DFT results

Crystal  Space group  Case  Functional  Remark  Result
RhNiCu2Al4  C2, #5  Pt-on-Ni substitution, 1 in 4  r2SCAN  -  density of electronic states g(E) within roughly 0.4 eV on either side of the Fermi level 0.299 states/eV per atom
Nb3Mo3PtAl  R3, #146  neutral Pt-on-Nb antisite, 32-atom cell  r2SCAN  -  average outward displacement of the defect's nearest neighbors -0.006 Å; maximum host-atom displacement 0.121 Å
Cu4In3Sn  Pmm2  neutral Sn vacancy, 32-atom cell  HSE06  -  density of electronic states g(E) within roughly 0.4 eV on either side of the Fermi level 0.275 states/eV per atom
(10-10)-oriented TiNbMo4Ru2 surface  R-3m, #166  5.1 Å film  r2SCAN  -  specific surface energy 2.4 J/m^2
(10-10)-oriented Zr6CuTe2 surface  P-62m, #189  6.6 Å film  HSE06  -  theoretical band gap 0.0 eV
Hf3Ti3Ge2Si  P-62m, #189  -  PET-OMat-S (machine-learned potential)  -  mean atomic volume 18 Å3/atom
Ba2YNbO6  Fm-3m  (110) surface, 5.9 Å film  PBEsol  -  ionization energy 5.1 eV
zinc-blende BeSe  F-43m  -  SCAN  -  mean atomic volume 17 Å3/atom
CuGeAsSe  R3m, #160  -  BEEF-vdW  doubtful: it includes the strain energy of another functional's geometry  E_form -0.1 eV atom⁻¹
AuCuIn2Sn4  P3m1, #156  neutral Cu-on-Sn antisite (next to 3 Au and 3 In), 32-atom cell  PBEsol  -  density of electronic states g(E) within roughly 0.4 eV on either side of the Fermi level 0.457 states/eV per atom
(11-20)-oriented ordered Sn0.8Ge0.2Te surface  R-3m, #166  4.4 Å film  PBEsol  -  specific surface energy 0.3 J/m^2
NaHgPS4  I-4  -  HSE06  -  electron band mass 0.44 m0
(001)-oriented Sc2Ni6Si surface  C2/m, #12  10.7 Å film  r2SCAN  -  specific surface energy 1.8 J/m^2
(100)-oriented TaW2Mo8 surface  C2/m, #12  11.2 Å film  EAM (force field)  -  specific surface energy 2.9 J/m^2
MnZn6Ga6  C2/m, #12  -  PBEsol  -  total magnetic moment per atom 0.2 μB/atom
pilsenite (Bi4Te3)  -  Pt-on-Bi substitution (6-fold site), 1 in 16  r2SCAN  -  unit-cell parameter a 4.436 Å; lattice parameter c 42.99 Å; average nearest-neighbor distance at the 6-coordinate dopant site 2.798 Å; per-atom volume change ΔV/V0 -2.975 %
ScAl2Si  I-4m2  (100) surface, 7.7 Å film  PBEsol  -  E_vac − EF 3.9 eV
VRu4Ge3  I4/mmm  -  r2SCAN  -  density of electronic states g(E) within roughly 0.4 eV on either side of the Fermi level 0.364 states/eV per atom; spin polarisation near the Fermi level 55.01 %; maximum atom-resolved spin moment 0.955 μB
L21 FeCo2Ge  -  -  r2SCAN  -  density of electronic states g(E) within roughly 0.4 eV on either side of the Fermi level 0.242 states/eV per atom; spin polarisation near the Fermi level 23.80 %; maximum atom-resolved spin moment 3.142 μB
PbBi3Fe3TiO12  P1, #1  neutral O vacancy (site 12 of 12), 40-atom cell  HSE06  not the ground state; doubtful  theoretical maximum bandgap in the neighbourhood of the Fermi energy 0.927 eV
(110)-oriented ZrTaC surface  C2/m, #12  6.1 Å film  r2SCAN  -  avg. NN distance rNN 2.145 Å; separation of the film's two opposite outermost atomic planes 5.226 Å; shortest interatomic distance 2.069 Å
TaMoS3Se  P-3m1, #164  neutral Se-on-S antisite (site 3 of 3), 36-atom cell, from the pure elements  optB88-vdW  doubtful: it includes the strain energy of another functional's geometry  ΔEf 0.9 eV
(010)-oriented Au5Zn2Al2 surface  C2/m, #12  8.7 Å film  r2SCAN  -  density of electronic states g(E) within roughly 0.2 eV on either side of the Fermi level 0.306 states/eV per atom
K3B6O10Cl  R3m, #160  Ba-on-K substitution, 1 in 9  B3LYP  -  theoretical maximum bandgap in the neighbourhood of the Fermi energy 4.810 eV; theoretical HOMO-LUMO gap 2.185 eV; net spin magnetic moment per cell 1 μB; maximum atom-resolved spin moment 0.119 μB